Computed values

We ran LDA on r²SCAN+rVV10 geometries on a free-standing (001) film of 6 cation layers cut from θ (C2/m) Al2O3 (indexed on a 11.8 × 2.9 × 5.6 Å cell, 2×1 cell, with 1 H2O taken up on each face per 34 Å² cell) (remark: not checked against measurements) and found that its energy relative to bulk corundum (α phase, R-3c) and isolated H2O at 0 K is 248.3 meV per cation and its energy of the crystal that it was cut from relative to the bulk α (corundum, R-3c) phase is 127.8 meV per cation.